Within r2SCAN on PBEsol geometries, amorphous solid Ru20Si80 (liquid-quenched) (remark: not fully relaxed; a learned potential made the glass) is found to have a rough relative contribution of ruthenium to the PDOS at the Fermi level of 56 % and a rough relative contribution of silicon to the PDOS at the Fermi level of 44 %.

H2 adsorbed on a full inhibitor layer of methanethiol (bound by MeSH + OH* → CH3S* + H2O; 4.5 per nm²) on amorphous Al2O3 with 7.2 OH per nm² (1.11 nm² cell) was studied in optB88-vdW//r2SCAN+rVV10 (remark: r2SCAN+rVV10 missed its lab check on layers' densities and losses; one patch of a glass that a learned potential made; the slab has a lower form), where its E_ads of the molecule (negative = bound) equals -0.13 eV.

Within HSE06 + Boltzmann transport with a constant mean free path, HfCuGe2 [No. 129] (cell and coordinates from the r²SCAN meta-GGA) (remark: the same calculation in r2SCAN missed its lab check) is found to have a Hall carrier concentration nH at 295 K (from the magnitude of the mean RH) of 1.49 ×10²² cm⁻³ and a ratio of Hall mobility to mean free path (in nm) at 295 K of 3.06 cm²/(V s).

Within r2SCAN on rescaled RPBE geometries, N_i diffusion in Fe (iron) [No. 229] (spin-polarized, FM order) (remark: the same calculation in RPBE missed its lab check on diffusivities; this functional tends to overestimate metals' moments) is found to have an Em (3D diffusion, without ZPE) of 0.96 eV and an energy barrier to diffusion in 3D with zero-point vibrational energy from RPBE of 0.95 eV.

Within G₀W₀@r2SCAN + r2SCAN+rVV10 relaxation energies, O at the P position in ordered InAs0.25P0.75 [No. 215] (ordered alloy) (remark: a charge may not be stable; not converged with the cell's size; not checked against measurements) is found to have a (+1/0) donor level above the valence band of 1.06 eV and a (0/-1) acceptor level above the valence band of 1.10 eV.

a free-standing (010) film of 6 cation layers cut from monoclinic (P21/c) ZrO2 (with 2 HF taken up on each face per 27 Å² cell) was studied in one-shot HSE06 on r2SCAN+rVV10 orbitals and geometries (remark: this method missed its lab check; sensitive to the arrangement of H; the k-mesh can miss a band edge), where its ionization energy from the bulk VBM averaged over both surfaces equals 8.34 eV.

Within r2SCAN on r2SCAN+rVV10 geometries, a surface Si atom (bonded to 2 O and C, and to F of the adsorbate; 1.9 Å below the adsorbate-free surface's top heavy atom) beside reacted F2 (split into F (on Si) and CH3F (with CH3 from the slab, with no bond to the surface)) on amorphous SiO2 with 4.1 Si-CH3 per nm² (coverage 0.69 per nm²) (remark: one small patch, and a learned potential made the glass; other products may be lower) is found to have a Si Bader charge (ground state) of 3.13 e and a Bader atomic charge q(Si) in the core-hole final state, hole charge counted of 3.05 e.

Within HSE06 (partly with r2SCAN force constants) + T-matrix and Boltzmann transport, C at the Ga position in GaP (gallium(III) phosphide) (defect charge -1, C in a relaxed off-site position, scattering by free carriers excluded, 1e20 defects per cm³) (remark: the same calculation in r2SCAN missed its lab check on dopants that give free carriers; from a small supercell, whose images affect the defect strongly) is found to have a mean phonon-defect scattering rate τ⁻¹ at 0.5 THz from the mass perturbation VM alone of 0.0059 ns⁻¹, a mean phonon-defect scattering rate τ⁻¹ at 1 THz from the mass perturbation VM alone of 0.097 ns⁻¹, a mean phonon-defect scattering rate τ⁻¹ at 1.5 THz from the mass perturbation VM alone of 0.52 ns⁻¹, a mean phonon-defect scattering rate τ⁻¹ at 2 THz from the mass perturbation VM alone of 1.8 ns⁻¹ and a mean phonon-defect scattering rate τ⁻¹ at 3 THz from the mass perturbation VM alone of 14 ns⁻¹.